Calculations on a (001) film of TiSe (about 9 Å thick) with LDA yield an electronic density of states near the Fermi level (within about 0.2 eV) of 1.204 states/eV per atom.
With BLYP, we obtain for HfTiSi4 (space group Amm2) an electronic density of states near the Fermi level (within about 0.2 eV) of 0.217 states/eV per atom.
Calculations on a (100) film of ordered W0.6Mo0.4 (about 13 Å thick ({211} on the underlying cubic axes), with Ru for the outermost W) with GGA-PBE yield an electronic density of states near the Fermi level (within about 0.2 eV) of 0.921 states/eV per atom.
Calculations on a (110) film of RuIr (about 8 Å thick ({100} on the underlying cubic axes)) with GGA-PBE yield an electronic density of states near the Fermi level (within about 0.2 eV) of 1.220 states/eV per atom.
Calculations on the (101) surface plane of CoPtSi4 (space group P4/mmm) (12.8 Å film) with GGA-PBE yield an electronic density of states near the Fermi level (within about 0.2 eV) of 0.273 states/eV per atom.
With GGA-PBEsol, we obtain for the (10-10) surface plane of RhPt (space group R-3m) (6.3 Å film) an electronic density of states near the Fermi level (within about 0.2 eV) of 1.786 states/eV per atom.
Calculations on the (100) surface plane of Co3Pd4 (space group C2/m) (5.2 Å film) with LDA yield an electronic density of states near the Fermi level (within about 0.2 eV) of 1.274 states/eV per atom, a spin polarization P close to the Fermi level of -77.85 % and a max. atomic spin moment m_s of 1.936 μB.
With GGA-PBE, we obtain for a (001) film of WSi2 (about 12 Å thick, with As for the outermost Si) an electronic density of states near the Fermi level (within about 0.2 eV) of 0.689 states/eV per atom.
Calculations on the (010) surface plane of ordered Hf0.5Ti0.5Si (space group P21/m) (3.7 Å film) with GGA-PBEsol yield an electronic density of states near the Fermi level (within about 0.2 eV) of 0.723 states/eV per atom.
With GGA-PBEsol, we obtain for a (100) film of Fe4Ni (about 12 Å thick ({211} on the underlying cubic axes), with Mn for the outermost Fe) an electronic density of states near the Fermi level (within about 0.2 eV) of 1.480 states/eV per atom, a spin polarization P close to the Fermi level of -2.22 % and a max. atomic spin moment m_s of 2.433 μB.
Calculations on a (110) film of NaBi (about 14 Å thick ({100} on the underlying cubic axes), with Li for the outermost Na) with WC (remark: doubtful) yield an electronic density of states near the Fermi level (within about 0.2 eV) of 0.442 states/eV per atom.
With AM05, we obtain for the (100) surface plane of Co2CSe (space group Pmn21) (4.2 Å film) an electronic density of states near the Fermi level (within about 0.2 eV) of 1.060 states/eV per atom.